DFT results

tetragonal BaLi2SiTe4(100) surface (space group I-42m, tetragonal), slab thickness = 3.7 Å / HSEsol / theoretical band gap 2.38 eV
monoclinic Ge5Si(100) surface (space group C2/m, monoclinic), hydrogen-terminated film, 11.9 Å thick / HSEsol / theoretical band gap 1.50 eV
tetragonal AsLa2Se(110) surface (space group P4/mmm, tetragonal), slab thickness = 9.1 Å / HISS / theoretical band gap 0.00 eV
RaPtBr3Cl3 (space group Cm) / DD-r²SCANH / theoretical band gap 3.16 eV
BaSr3Hf2Se8 (space group Pm) / HSE06 / theoretical band gap 2.97 eV
orthorhombic Cl2Ti (space group Fmm2, orthorhombic), 2D slab, layer count 2 / LDA / theoretical band gap 0.84 eV
orthorhombic Al2B2Fe2Pd(100) surface (space group Cmmm, orthorhombic), slab thickness = 5.8 Å / HSE06 / theoretical band gap 0.00 eV
tetragonal BiTi (space group P4/nmm, tetragonal) / r2SCAN / theoretical band gap 0.00 eV